First-principles data

Compound	Case	Functional	a_iso(¹⁴N) [MHz]	Dipolar hyperfine coupling T of ¹⁴N (A∥ = A_iso + 2T) [MHz]	CQ(¹⁴N) [MHz]	net spin within the atom's Voronoi cell [electrons]
wurtzite AlN	Li-for-Al substitution, charge 0, spin 1, about Cs symmetry, nucleus: N with 4 Al at 1.89 Å, 2.9 Å from the atom with the most spin, mean of 5 alike	DD-PBE0 on HSE06 geometries	1.51	1.30	0.22	0.044